{"formula": "Zn diffusion along the coincidence interface of Cu(111) with N-terminated TiN(111)", "case": "matched at 4:3 surface cells, rotated by 30°, TiN strained by -2.4% and -2.4%", "xc": "RPBE", "remark": "the same calculation in r2SCAN missed its lab check; an idealized interface", "segregation energy from the Cu lattice interior, most stable bulk site as reference (negative = stable segregation) [eV]": -0.02}
{"formula": "C-decorated Σ19 (331)[1-10] symmetric tilt GB in face-centred cubic Cu", "case": "segregant areal density 0.9 nm^-2", "xc": "RPBE", "remark": "the same calculation in r2SCAN missed its lab check", "segregation energy at the most stable site, relative to the most stable site in bulk Cu (negative = bound) [eV]": -0.63}
{"formula": "interfacial diffusion of H at the Cu(111)/TaN(0001) coincidence interface with N-terminated WC-type TaN", "case": "lattices matched 4:3 by surface cells, in-plane rotation 30°, TaN lattice strained to fit by -0.6% and -0.6%", "xc": "DFT-PBEsol", "remark": "the same calculation in r2SCAN missed its lab check; an idealized interface", "segregation energy from the Cu lattice interior, most stable bulk site as reference (negative = stable segregation) [eV]": -0.42}
{"formula": "O diffusion along the coincidence interface of Cu(111) with Ru(0001)", "case": "13:12 coincidence cell, rotation angle 16.1°, Ru strained by -2.7% and -2.7%", "xc": "DFT (r2SCAN)", "remark": "this method missed its lab check; an idealized interface; metastable, as the host can rebuild around the defect", "segregation energy from the Cu lattice interior, most stable bulk site as reference (negative = stable segregation) [eV]": -0.81}
{"formula": "S diffusion along the coincidence interface of Cu(111) with O-terminated α-quartz SiO2(0001)", "case": "matched at 4:1 surface cells, rotated by 0°, SiO2 strained by 2.8% and 2.8%", "xc": "DFT-PBEsol", "remark": "the same calculation in r2SCAN missed its lab check; an idealized interface", "segregation energy from the Cu lattice interior, most stable bulk site as reference (negative = stable segregation) [eV]": -1.21}
{"formula": "Ni diffusion along the coincidence interface of Cu(111) with β-Si3N4(0001)", "case": "lattices matched 9:1 by surface cells, in-plane rotation 0°, Si3N4 lattice strained to fit by -0.3% and -0.3%", "xc": "RPBE", "remark": "the same calculation in r2SCAN missed its lab check; an idealized interface", "segregation energy from the Cu lattice interior, most stable bulk site as reference (negative = stable segregation) [eV]": -0.20}